Computed values

TaNbSi3C5 [P3m1], Hf substituting for Ta, 1 in 4; r²SCAN; cell parameter a 3.197 Å; c 13.54 Å; average bond length at the dopant site (4 nearest neighbors) 2.111 Å; ΔV/V (per-atom volumes) 0.579 %
Bi2Ge3O9 [P6_3/m], S dopant on an O site (next to 1 Ge), 1 in every 18 substituted; r²SCAN; cell parameter a 7.095 Å; c 10.11 Å; ⟨d_NN⟩ at the dopant site 2.154 Å; ΔV/V (per-atom volumes) 4.181 %
PbGa2Br6 [R3]; r2SCAN+D3(BJ); cell parameter a 6.861 Å; c 22.06 Å; calculated density 4.576 g/cc; average nearest-neighbor distance 2.466 Å; average distance between Ga and its 4 nearest neighbours 2.391 Å
La2SiO5 [P21/c], Ti substituting for La (8-fold site), 1 in 8; HSE06; cell parameter a 8.981 Å; b lattice parameter 7.682 Å; c 6.959 Å; ΔV/V (per-atom volumes) -2.541 %
Pb4SSe2Te [Cmmm]; r²SCAN; cell parameter a 8.785 Å; b lattice parameter 12.43 Å; c 4.396 Å
Sc3CAs [Cmcm]; r²SCAN; cell parameter a 3.566 Å; b lattice parameter 11.22 Å; c 8.657 Å; calculated density 4.252 g/cc; average nearest-neighbor distance 2.391 Å; minimum nearest-neighbour distance 2.264 Å
In2Cu [I4_1/acd]; r²SCAN; cell parameter a 6.348 Å; c 24.05 Å
IrCa4O6 [R-3c], Ga dopant on an Ir site, 1 in every 4 substituted; r²SCAN; cell parameter a 9.313 Å; c 11.13 Å; average bond length at the dopant site (6 nearest neighbors) 2.017 Å; ΔV/V (per-atom volumes) -0.221 %
Ga4BaO7 [C2/c], N dopant on an O site (site 3 of 4), 1 in every 14 substituted; r²SCAN; cell parameter a 13.65 Å; b lattice parameter 9.485 Å; c 5.799 Å; average bond length at the dopant site (2 nearest neighbors) 1.870 Å; ΔV/V (per-atom volumes) 1.097 %
Al2RhRu [Fm-3m], Ir dopant on a Rh site, 1 in every 8 substituted; r²SCAN; cell parameter a 5.954 Å; average bond length at the dopant site (8 nearest neighbors) 2.580 Å; ΔV/V (per-atom volumes) 0.100 %
NaAlSe2 [I-42d], Cl substituting for Se, 1 in 16; HSE06; cell parameter a 6.522 Å; c 10.08 Å; average bond length at the dopant site (2 nearest neighbors) 2.512 Å; ΔV/V (per-atom volumes) 1.335 %
VMg2O3 [Immm]; r²SCAN; cell parameter a 2.959 Å; b lattice parameter 4.251 Å; c 9.061 Å
Ti2WAgAl8 [P4mm], Ge substituting for Al (next to 8 Al and 4 W), 1 in 16; r²SCAN; cell parameter a 4.032 Å; c 11.42 Å; average bond length at the dopant site (12 nearest neighbors) 2.772 Å; ΔV/V (per-atom volumes) -0.130 %
In8PoS7Se4 [Cm], close dopant pair; HSE06; cell parameter a 15.10 Å; b lattice parameter 15.04 Å; c 13.91 Å; minimum Po–Po separation 3.460 Å
Nb4Ti2CN5 [P1], O dopant on a N site (site 1 of 5), 1 in every 15 substituted; r²SCAN; cell parameter a 4.380 Å; b lattice parameter 5.351 Å; c 6.202 Å; average bond length at the dopant site (6 nearest neighbors) 2.335 Å; ΔV/V (per-atom volumes) 0.349 %
Ni3PtCo3Fe [R-3m], Zn dopant on a Fe site, 1 in every 4 substituted; r²SCAN; cell parameter a 5.056 Å; c 12.49 Å; average bond length at the dopant site (12 nearest neighbors) 2.564 Å; ΔV/V (per-atom volumes) 0.205 %